With r²SCAN+rVV10, we obtain for the band of the antisymmetric N-C stretch of CH3 bonded to N (mixed with the rock of CH3 bonded to N; one mode per cell) at the reacting site before the step O-H* + O-Hf(C5H5)(NMe2)2* → (O)2Hf(C5H5)(NMe2)* + HNMe2 (earlier: HfCp(NMe2)3 binds at O-H and loses NMe2 as HNMe2) on OH-terminated amorphous SiO2 (4.1 OH nm⁻²) (computational cell 1.5 nm² in area) (remark: one small patch, and a learned potential made the glass) a relative contribution of the named vibration to the band of 70 %.